r2SCAN meta-GGA run on c-hafnium(IV) nitride, -2.4% uniaxial strain along [111] finished: hole mass (harmonic mean over directions) = 0.528 m_e, energy relative to the unstrained cell = 5.716 meV/atom, uniaxial stress, positive in tension = -7.131 GPa
r2SCAN meta-GGA run on MgS (magnesium sulphide) in P3m1, no. 156 finished: hole mass (harmonic mean over directions) = 0.920 m_e
vdW-DF2 run on S (sulphur) in Cmcm, no. 63, at 4.5 GPa (remark: doubtful) finished: hole mass (harmonic mean over directions) = 0.446 m_e
r2SCAN meta-GGA run on ordered Mg0.5Zn0.5Te0.25S0.75 in Cm, no. 8 (remark: doubtful) finished: hole mass (harmonic mean over directions) = 0.453 m_e
GFN1-xTB (tight binding) run on ramsdellite titania in Pnma, no. 62, -1.5% uniaxial strain along [010] finished: hole mass (harmonic mean over directions) = 1.129 m_e, energy relative to the unstrained cell = 1.922 meV/atom, uniaxial stress, positive in tension = -4.210 GPa; vs expt.: unstrained TiO2 (anatase, I41/amd): hole mass 0.8 m_e (298 K)
vdW-DF-cx run on La2ZnPtO6 in R-3 finished: hole mass (harmonic mean over directions) = 1.870 m_e
DFT (PBEsol) run on InAlPAs in P3m1, +3% uniaxial strain along [1-100] finished: hole mass (harmonic mean over directions) = 0.163 m_e, energy relative to the unstrained cell = 6.000 meV/atom, uniaxial stress, positive in tension = 2.776 GPa
vdW-DF2 run on orthorhombic perovskite potassium niobium oxide, at 5 GPa (remark: doubtful) finished: hole mass (harmonic mean over directions) = 1.691 m_e
r2SCAN+rVV10 run on CdInLaSe2Te in Pm, no. 6 finished: hole mass (harmonic mean over directions) = 0.860 m_e
DFT (PBEsol) run on Be3HgZn3S7 in R3m finished: hole mass (harmonic mean over directions) = 0.723 m_e
GAM run on C16H22O8 in P-1, no. 2 (remark: doubtful) finished: hole mass (harmonic mean over directions) = 2.993 m_e
vdW-DF-cx run on ordered Ge0.5Si0.5O2 in Fdd2, no. 43, +1.5% uniaxial strain along [001] finished: hole mass (harmonic mean over directions) = 2.268 m_e, energy relative to the unstrained cell = 0.542 meV/atom, uniaxial stress, positive in tension = 0.810 GPa
r2SCAN meta-GGA run on InO7ScSi2 in Imma, no. 74, -3% biaxial strain in the (001) plane (remark: doubtful) finished: hole mass (harmonic mean over directions) = 1.465 m_e
MS0 run on O8ScTe2Tl in P-3m1, no. 164 (remark: doubtful) finished: hole mass (harmonic mean over directions) = 3.528 m_e
r2SCAN meta-GGA run on ordered Sc0.5Ga0.5N in Cm, no. 8, on the lattice of ScAlN2 finished: hole mass (harmonic mean over directions) = 0.384 m_e
TASK run on CO2 (carbon dioxide) in P42/mnm, no. 136 (remark: doubtful) finished: hole mass (harmonic mean over directions) = 3.456 m_e